Compound; Symmetry; Theory; Result
AlGa8Zn5; I-4; r²SCAN; "mean atoms-in-molecules (AIM) basin volume for Zn 15.5 Å3; mean atoms-in-molecules (AIM) basin volume for Ga 18.6 Å3; mean atoms-in-molecules (AIM) basin volume for Al 15.8 Å3"
Rh2NiLa4; Fdd2; r²SCAN; "mean atoms-in-molecules (AIM) basin volume for La 27.3 Å3; mean atoms-in-molecules (AIM) basin volume for Ni 24.4 Å3; mean atoms-in-molecules (AIM) basin volume for Rh 31.9 Å3"
Tc3Na2O7; P-1; r²SCAN; "mean atoms-in-molecules (AIM) basin volume for Na 9.0 Å3; mean atoms-in-molecules (AIM) basin volume for Tc 10.4 Å3; mean atoms-in-molecules (AIM) basin volume for O 14.0 Å3"
PtSrP2; Cmcm; r²SCAN; "mean atoms-in-molecules (AIM) basin volume for Sr 18.3 Å3; mean atoms-in-molecules (AIM) basin volume for Pt 23.5 Å3; mean atoms-in-molecules (AIM) basin volume for P 20.7 Å3"
AlNi2; Pnma; r²SCAN; "mean atoms-in-molecules (AIM) basin volume for Ni 14.3 Å3; mean atoms-in-molecules (AIM) basin volume for Al 5.3 Å3"
FeCu2AsO6; P1; r²SCAN+U; "mean atoms-in-molecules (AIM) basin volume for Cu 8.9 Å3; mean atoms-in-molecules (AIM) basin volume for Fe 7.8 Å3; mean atoms-in-molecules (AIM) basin volume for As 6.0 Å3; mean atoms-in-molecules (AIM) basin volume for O 11.1 Å3"
Ga8Ir3Lu3; Immm; r²SCAN; "mean atoms-in-molecules (AIM) basin volume for Lu 14.8 Å3; mean atoms-in-molecules (AIM) basin volume for Ir 21.4 Å3; mean atoms-in-molecules (AIM) basin volume for Ga 16.9 Å3"
Zr8Hf2Sc; P-1; r²SCAN; "mean atoms-in-molecules (AIM) basin volume for Sc 14.0 Å3; mean atoms-in-molecules (AIM) basin volume for Hf 28.7 Å3; mean atoms-in-molecules (AIM) basin volume for Zr 23.2 Å3"